glassy phosphosilicate network of composition Si$_{32}$P$_{4}$O$_{74}$ with 0.125 P atoms per Si, reaction Si-O + HF → Si-F + H-O of one molecule with one Si-O bond, at one 1.61 Å bond picked as typical, with the attacked Si bonded to 4 O, and the leaving O to 2 Si at an angle of 162° to the bond by rev-vdW-DF2 on r2SCAN+rVV10 geometries (remark: not checked against measurements; the glass is a bond-switching model) -> energy of the pre-reaction complex relative to the gas-phase molecule and the bare glass -0.65 eV
alpha-Al$_{2}$O$_{3}$ in R-3c, Mg dopant on an Al site, in its lowest form at each charge by DD-r2SCAN (remark: not checked against measurements) -> ΔV$_{rel}$ (q = +1, E$_{F}$ = E$_{V}$) 7.3 Å^3, relaxation volume for q = +1, E$_{F}$ at the CBM 15.4 Å^3